reaction CH3OH* → CH3* + OH* on Ir(211) precovered with 1.6 (EtCp) per nm², 1.82 nm² surface supercell
functional: optB88-vdW//rev-vdW-DF2
remark: not checked against measurements
energy change of the surface reaction, each species adsorbed on its own: -1.07 eV

step from cyclo[CCH2CH2CHCCHCH2CH]* and O* (initial state) to cyclo[CCHCH2CHCCHCH2CH]* and OH* (final state) on the Pt(111) facet
functional: r²SCAN+rVV10//rev-vdW-DF2
remark: not checked against measurements
energy change of the surface reaction, each species adsorbed on its own: -0.02 eV

reaction Hf(N(CH3)2)(NH3)(Cp)* → Hf(N(CH3)2)(Cp)* + NH3* on Hf/N-terminated HfN(100)
functional: r²SCAN+rVV10//rev-vdW-DF2
remark: this method puts whole depositions too far uphill
energy change of the surface reaction, each species adsorbed on its own: -0.88 eV

the reaction HfCp2Cl2* → Hf(cyclo[CCHCHCHCH])CpCl2* + H* on Si-terminated HfSi(210) (axes b < c < a)
functional: optB88-vdW//rev-vdW-DF2
remark: this method puts whole depositions too far uphill; an adsorbate's ring lies on the surface, and has nearly left its metal
energy change of the surface reaction, each species adsorbed on its own: 0.11 eV